Calculated properties

Crystal; Space group; Case; Method; Remark; Result
rock-salt scandium monosulphide; -; Re_Sc defect, substitution level 1/16; PBEsol; doubtful; substitution energy 5.14 eV
SrRuO3; Imma; -; r2SCAN; -; formation energy -2.09 eV atom⁻¹
In4Ga3AlSe8; P-42m; -; r2SCAN+rVV10; -; density of electronic states g(E) within roughly 0.4 eV on either side of the Fermi level 0.102 states/eV per atom
MnGe2; Fmmm; -; PBEsol; -; "density of electronic states g(E) within roughly 0.4 eV on either side of the Fermi level 0.500 states/eV per atom; spin polarization ratio near the Fermi energy 46.61 %; largest atomic spin magnetic moment 1.152 Bohr magnetons; magnetocrystalline anisotropy per atom (positive favours an easy axis over an easy plane) 0.013 meV/atom; K_MCA (> 0 for an easy axis) 0.159 MJ/m³; orbital magnetic moment of the most magnetic element 0.011 Bohr magnetons"
(10-10) MgLaPd2 surface; R-3m; 7.8 Å thick film; HSE06; -; density of electronic states g(E) within roughly 0.2 eV on either side of the Fermi level 0.362 states/eV per atom
Nb4AsP3; Pm; Ge_As defect (site 2 of 2), substitution level 1/4; PBEsol; -; computed E_gap (HOMO-LUMO) 0.000 eV
Hf4TaSe5Te5; P3m1; Bi_Hf defect (site 4 of 4), substitution level 1/12; r2SCAN+D3(BJ); -; density of electronic states g(E) within roughly 0.4 eV on either side of the Fermi level 0.280 states/eV per atom
Sn3GeTe4; Amm2; -; rVV10; doubtful: it relaxed to a cell whose proportions differ from the given one's by over 8%; formation energy -0.18 eV atom⁻¹